Simulation summary

| crystal | space group | theory | remark | electron band mass [m_e] |
|---|---|---|---|---|
| Pb6SSe5 | C2/m | r2SCAN | doubtful | 0.15 |
| SrGaAs | P3m1 | TASK | doubtful | 0.32 |
| Ag3TlTiS4 | P-43m | PBEsol | - | 1.03 |
| ZnCN2 | R-3m | PBEsol | - | 0.69 |
| Ca2LaNbO6 | I4/m | r2SCAN | - | 0.97 |
| Mg2Zr3O8 | C2/m | r2SCAN | doubtful | 1.33 |
| SrCdO2 | Pnma | PBEsol | - | 0.25 |
| Cu2ZnSiS2Te2 | C2 | PBEsol | - | 0.13 |
| HgGaAlTe2SSe | P1 | r2SCAN | doubtful | 0.20 |
| WMoSSe3 | Pmn21 | rVV10 | doubtful | 0.58 |
| Cd4Br3Cl5 | Pm | MS1 | - | 0.36 |
| Mo4Se5STe2 | P1 | LDA | - | 0.62 |
| Sn2NiF6 | P-3 | rVV10+SOC | - | 2.71 |
| ScGaF6 | R-3 | LDA | - | 1.55 |
| ZrSi2O6 | C2/m | PBEsol | doubtful | 1.94 |
| NaLi3Sn2O6 | P1 | PBEsol | - | 0.42 |